Simulation summary

When RbKSe5 [Cm] is calculated with TASK, the theoretical widest band gap in the vicinity of the Fermi level is 1.530 eV and the theoretical gap between the highest occupied and lowest unoccupied levels is 1.530 eV.
We ran HSE06+D3(BJ) on Ta on the Ni site in O1-NiO2 [P-3m1] (1 in 9) (remark: doubtful: the run may have ended in a false, metastable or unconverged electronic or spin state) and found that its theoretical widest band gap in the vicinity of the Fermi level is 2.311 eV.
When CsPbBr3 [R-3c] is calculated with HSE06, the theoretical widest band gap in the vicinity of the Fermi level is 2.580 eV and the theoretical gap between the highest occupied and lowest unoccupied levels is 2.580 eV.
When Cd5HgSe6 [Cm] is calculated with HSE06, the theoretical widest band gap in the vicinity of the Fermi level is 1.191 eV and the theoretical gap between the highest occupied and lowest unoccupied levels is 1.191 eV.
When a neutral Sn vacancy (site 3 of 5) in CdSn7O8 [Amm2] (32-atom cell) is calculated with HSE06+D3(BJ), the theoretical widest band gap in the vicinity of the Fermi level is 0.336 eV and the theoretical gap between the highest occupied and lowest unoccupied levels is 0.000 eV.
Measurements on ZnSnSb2 (I-42d) find a band gap of 0.4 eV (chalcopyrite, 298 K). We ran HSEsol on chalcopyrite-type ZnSnSb2 and found that its theoretical widest band gap in the vicinity of the Fermi level is 0.401 eV and its theoretical gap between the highest occupied and lowest unoccupied levels is 0.401 eV.
When Au on the Tl site in Cs2NaTlF6 [Fm-3m] (1 in 4) is calculated with HSE06 (remark: doubtful), the theoretical widest band gap in the vicinity of the Fermi level is 3.079 eV.
Measurements on undoped TiO2 (rutile, P42/mnm) find a band gap of 3.0 eV (bulk). When Se substituting for Ti in rutile TiO2 [P42/mnm] (1 in 8) is calculated with r2SCAN, the theoretical widest band gap in the vicinity of the Fermi level is 2.075 eV and the theoretical gap between the highest occupied and lowest unoccupied levels is 2.075 eV.